Q: What does DFT-PBE give for intermetallic ZrTa₂ (space group Fmmm, #69)?
A: The crystallographic density Dx is 12.77 g/cc, the average distance from each atom to its closest neighbor is 2.838 Å, the lattice constant a is 3.381 Å, the cell length b is 4.805 Å, the unit cell dimension c is 14.51 Å and the mean Ta-site bond distance (CN = 14) is 3.118 Å.